Calculated properties

AuNiTe (Cc) was studied in r2SCAN+rVV10, where its mass density equals 11.43 g/cc, its formation energy ΔEcp relative to the most competing phases equals 43 meV per atom, its cohesion energy equals 3.84 eV/atom and its Fermi-level density of states equals 0.44 per eV per atom.
Within r2SCAN meta-GGA, HfSiY2 (P4_2/n) is found to have a mass density of 6.57 g/cc, a formation energy ΔEcp relative to the most competing phases of 193 meV per atom, a cohesion energy of 5.18 eV/atom and a Fermi-level density of states of 0.80 per eV per atom.
MgZn2P2 (P-3m1) was studied in LAK, where its volume per atom equals 17.7 Å³/atom.
Mn4Si3 (R-3) (no spin) was studied in r2SCAN meta-GGA, where its ΔEf equals -0.06 eV/atom.
Within r2SCAN meta-GGA, In3Pd2 (P-3m1) is found to have a calculated band gap of 0.00 eV.
CoNTi(001) (P4/nmm) was studied in r2SCAN meta-GGA, where its surface energy σ equals 1.42 J/m².
Within r2SCAN meta-GGA, CaGaSb2 (P2_1/c) is found to have a mass density of 5.15 g/cc, a formation energy ΔEcp relative to the most competing phases of 199 meV per atom, a cohesion energy of 2.97 eV/atom and a Fermi-level density of states of 0.29 per eV per atom.
Within HSE06 hybrid DFT, CuMn3Nd4O4P3Te (P4/nmm) (remark: 4f levels left out) is found to have a calculated band gap of 1.09 eV.
AuCdS2 (P-1) was studied in r2SCAN meta-GGA, where its mass density equals 6.99 g/cc, its formation energy ΔEcp relative to the most competing phases equals 96 meV per atom and its cohesion energy equals 2.97 eV/atom.
Within r2SCAN+rVV10, CO7Ta2 (P2_1/c) is found to have a volume per atom of 12.5 Å³/atom.
Within HSE06 hybrid DFT, Sc3AlO6 (R-3) is found to have a calculated band gap of 6.29 eV.
F4InTi (C2/c) was studied in r2SCAN+U (remark: the magnetic order is undecided), where its net magnetic moment μ equals 0.17 μB/atom.